First-principles data

According to ωB97M-V//ωB97X-D3(BJ), electron-impact polar dissociation of SrO gas to O⁻ + Sr⁺ (remark: not checked against measurements) has a thermodynamic threshold energy at 0 K of 8.30 eV. At the PBE0-D3(BJ)//ωB97X-D3(BJ) level, the gas-phase ion-pair formation e⁻ + AlHMe → AlMe⁺ + H⁻ + e⁻ (remark: not checked against measurements) shows a thermodynamic threshold energy at 0 K of 9.07 eV. At the r2SCAN-D4//ωB97X-D3(BJ) level, the appearance of I⁺ from gaseous CCl$_{3}$I under electron impact (co-products: CCl$_{3}$ + 2 e⁻) shows a thermodynamic threshold energy at 0 K of 11.79 eV. According to ωB97M-V//ωB97X-D3(BJ), the gas-phase ion-pair formation e⁻ + GaH3(NCMe) → GaH2(NCMe)⁺ + H⁻ + e⁻ (NCMe: acetonitrile) (remark: not checked against measurements) has a thermodynamic threshold energy at 0 K of 8.01 eV. According to PBE0-D3(BJ)//ωB97X-D3(BJ), the gas-phase dissociative ionization e⁻ + PdF2 → PdF + F⁺ + 2 e⁻ (remark: not checked against measurements; a ground state's spin is unsure) has a thermodynamic threshold energy at 0 K of 20.50 eV. At the ωB97M-V//ωB97X-D3(BJ) level, the appearance of H⁺ from gaseous RuH$_{2}$Cl under electron impact (co-products: RuHCl + 2 e⁻) (remark: not checked against measurements; a species has a lower, rearranged form; a ground state's spin is unsure) shows a thermodynamic threshold energy at 0 K of 16.02 eV. According to B2GP-PLYP-D3(BJ)//ωB97X-D3(BJ), the appearance of I⁺ from gaseous AlClI under electron impact (co-products: AlCl + 2 e⁻) (remark: not checked against measurements) has a thermodynamic threshold energy at 0 K of 11.88 eV. According to r2SCAN-D4//ωB97X-D3(BJ), the Ru(CO)$_{2}$⁺ + NH$_{3}$ + 2e⁻ channel in electron ionization of gas-phase Ru(CO)$_{2}$(NH$_{3}$) (remark: not checked against measurements) has a thermodynamic threshold energy at 0 K of 9.06 eV. According to ωB97M-V//ωB97X-D3(BJ), the gas-phase dissociative electron attachment e⁻ + AsH2Ph → AsHPh⁻ + H (remark: not checked against measurements) has a thermodynamic threshold energy at 0 K of 1.57 eV. At the r2SCAN-D4//ωB97X-D3(BJ) level, the gas-phase dissociative ionization e⁻ + ZrCp(NMe2)2 → ZrCp(NMe2)⁺ (rearranged) + NMe2 + 2 e⁻ (remark: not checked against measurements) shows a thermodynamic threshold energy at 0 K of 8.82 eV. At the ωB97M-V//ωB97X-D3(BJ) level, the gas-phase dissociative electron attachment e⁻ + ScCl2(OiPr) → ScCl(OiPr)⁻ + Cl (remark: not checked against measurements) shows a thermodynamic threshold energy at 0 K of 4.22 eV. At the CCSD(T)//ωB97X-D3(BJ) level, the gas-phase ion-pair formation e⁻ + PH2(NMe2) → PH2⁻ + NMe2⁺ + e⁻ (remark: not checked against measurements; a ground state's spin is unsure; the ion is taken intact, though it has a lower isomer) shows a thermodynamic threshold energy at 0 K of 10.53 eV. At the PBE0-D3(BJ)//ωB97X-D3(BJ) level, the gas-phase dissociative electron attachment e⁻ + Mg(OH)(OiPr) → Mg(OH)⁻ + OiPr (remark: not checked against measurements) shows a thermodynamic threshold energy at 0 K of 2.72 eV. According to PBE0-D3(BJ)//ωB97X-D3(BJ), the gas-phase ion-pair formation e⁻ + TiCpH2 → TiH2⁺ (rearranged) + Cp⁻ + e⁻ (remark: not checked against measurements) has a thermodynamic threshold energy at 0 K of 9.16 eV. At the ωB97M-V//ωB97X-D3(BJ) level, the gas-phase dissociative electron attachment e⁻ + PMe2(SMe) → PMe2 + SMe⁻ (remark: not checked against measurements) shows a thermodynamic threshold energy at 0 K of 1.08 eV. According to CCSD(T)//ωB97X-D3(BJ), the reaction GeH$_{2}$(OH$_{2}$)(g) + e⁻ → GeH(OH$_{2}$)⁻(g, weakly bound fragment complex) + H(g) (remark: not checked against measurements) has a thermodynamic threshold energy at 0 K of 1.84 eV.